First-principles data

MgO (magnesium oxide) [Pm-3n], (001) surface, 9.4 Å film
functional: revTPSS
conduction band minimum below the vacuum level: 3.43 eV
experiment: MgO (Fm-3m): electron affinity 1.2 eV

CdCl2 (cadmium chloride) [Pnnm]
functional: GGA-PBEsol
theoretical energy band gap: 2.61 eV
experiment: CdCl2 (phase not stated): band gap 6.7 eV (35 K, approximate, onset of interband transition above exciton peak, reflectance)

Pt3In2 intermetallic [P6_3/mmc], (0001) surface, 6.9 Å film
functional: r²SCAN
WF: 4.72 eV

Al2O3 (aluminum oxide) [R-3], (11-20) surface, 9.6 Å film
functional: r²SCAN
surface energy γ: 1.96 J/m^2
experiment: Al2O3 (phase not stated): mean surface energy 0.905 J/m² (face)